Simulation summary

an O vacancy plus H close to the interface between orthorhombic-phase Hf0.5Zr0.5O2(100) and amorphous SiO2 (5.7 Å into the a-SiO2 from interface 1) was studied in r2SCAN (remark: one site in one model; the same calculation in HSE06 missed its lab check), where its transition level above valence band of orthorhombic Hf0.5Zr0.5O2 (+1/0) equals 3.32 eV.
Within DLPNO-CCSD(T)/CBS//B3LYP-D4 plus ωB97M-V/SMD solvation, the aqueous cleavage of the Si-Si bond of SiH(SiH3)2-SiH3 (a cluster model of silicon) by HF2⁻ (1 further explicit water, etchant at 1 mol/L, associative path) (remark: this method missed its lab check; the change with temperature is unreliable; rough, as its top isn't a saddle; with so few waters the barrier may be far off) is found to have a log10 of the Eyring rate per bond in s⁻¹ (80 °C, 1 mol/L of etchant) of -7.0.